Crystal	Space group	Method	Calculated energy gap [eV]
CsEuFeO3	Cmcm	HSE06	0.00
LiCaWF8	I-4	HSE06	3.47